Computed values

When a Cl atom (bonded to Zr; one of 3 alike) of intact adsorbed ZrCl4 on fluorinated ($\bar{1}$11) facet of m-HfO$_{2}$ (θ_F = 18.3 nm⁻²) (adsorbate coverage of 0.76 per nm²) is calculated with PBEsol ΔSCF on r2SCAN+rVV10 geometries (remark: not checked against measurements; the surface is metastable, as it has a lower form; partly dissociated, with a bond stretched by over 18%), the Cl 2p3/2 binding energy shift relative to Cl bonded to Zr in gas-phase ZrCl$_{4}$ is -1.34 eV.